Simulation summary

1. aluminium antimonide: r2SCAN+rVV10 reaction energy for Sb(s) loss 0.48 eV per Sb atom